Calculated properties

compound, symmetry, system, functional, remark, result, measured
HfPtSSe3, P3m1, +3% biaxial strain in the (0001) plane, rVV10, -, lowest optical-branch frequency at the BZ center (negative for an imaginary mode) 24.24 cm^-1, -
tetragonal VFePtPd, I-4m2, -, PBEsol, doubtful, "near-Fermi-level density of states (DOS, window half-width ≈ 0.2 eV) 0.911 states/eV per atom; Fermi-surface average of vF 2.732 10⁵ m/s; near-EF spin polarization -60.38 %; G_VRH 95.62 GPa; modulus of elasticity (Hill average) 250.1 GPa; C11 283.4 GPa", -
trigonal MgZnO2, P3m1, "uniaxially strained by +4.5% along [0001], zero transverse strain", vdW-DF-cx, -, "E_strained − E_unstrained 11.70 meV per atom; σ (uniaxial, tension positive) 7.019 GPa", -
SiGe, Amm2, +1.5% shear strain between [100] and [001], revTPSS, -, E_strained − E_unstrained 1.039 meV per atom; shear stress 1.034 GPa, -
hexagonal RbBeSb, P-6m2, -, PET-OMAD-S (machine-learned potential), -, volume 28.7 Å³ per atom, -
orthorhombic Ga2InAsSb2, Imm2, +3% axial strain in the [001] direction, r2SCAN, -, volume 29.1 Å³ per atom, -
trigonal InGaBi2, P3m1, -, SCAN, -, "near-Fermi-level density of states (DOS, window half-width ≈ 0.2 eV) 0.095 states/eV per atom", -
cubic Cs2RbScF6, Fm-3m, -, evGW0@r²SCAN, -, theoretical bandgap 10.61 eV, -
trigonal NbTi5C6, P-3m1, +1.5% axial strain in the [0001] direction, r2SCAN, -, lattice parameter along the a axis 3.074 Å; unit cell dimension c 15.29 Å; ρ 5.364 g/cc; mean nearest-neighbor separation 2.177 Å; minimum first-shell coordination distance d_min of C 2.166 Å; longest C bond length in the first coordination shell 2.213 Å, -
IrRu3, Pmmm, -, AM05, -, volume 13.4 Å³ per atom, -
orthorhombic V2NbSb, Ama2, -, LAK, -, "near-Fermi-level density of states (DOS, window half-width ≈ 0.2 eV) 0.476 states/eV per atom", -
monoclinic CoPdNi4, P2/m, -, rMS-RPBEl, -, theoretical bandgap 0.00 eV, -
orthorhombic MgCdSTe, Pmm2, (001)-plane biaxial strain: -4.5%, revPBE0, -, theoretical bandgap 2.35 eV, -
trigonal LaYCN2O2, P3m1, -, PBEsol, -, G_VRH 25.25 GPa; modulus of elasticity (Hill average) 70.62 GPa; C11 167.1 GPa; C12 87.70 GPa; C13 83.20 GPa, -
hexagonal CaHSCl, P6_3mc, -, PBEsol, -, static relative permittivity 5.4, -
tetragonal MgTlSb, P4/nmm, -, PBEsol, without LO-TO splitting, highest phonon wavenumber at q = 0 (without LO–TO splitting) 226 cm^-1, -
rhombohedral CdHgZn3S5, R3m, -, HSE06, -, ΔEf -0.76 eV atom⁻¹, -
tetragonal Ag2InGaS4, I-4, -, PBEsol, without LO-TO splitting, highest phonon wavenumber at q = 0 (without LO–TO splitting) 336 cm^-1, -
monoclinic AgGeSeS2, C2/m, -, HSE06+D3(BJ), -, volume 22.0 Å³ per atom, -
monoclinic Ba2LaTaO6, C2/m, -, r²SCAN+D3(BJ), -, static relative permittivity 36.2, "Ba(La0.5Ta0.5)O3 (alloy): static permittivity = 27.1 (ceramic, at 8.7 GHz)"
tetragonal CsNa2Au3, P4/mmm, -, LDA, -, theoretical bandgap 0.00 eV, -
orthorhombic AgAu2PSe4, I222, pressurized to 1.5 GPa, r2SCAN, -, volume 23.7 Å³ per atom, -
cubic ScAlIn, F-43m, -, r2SCAN, -, volume 22.9 Å³ per atom, -
CuIrS2, P21/m, -, r²SCAN+rVV10, doubtful, reciprocal of the direction-averaged inverse hole effective mass 0.746 m_e, -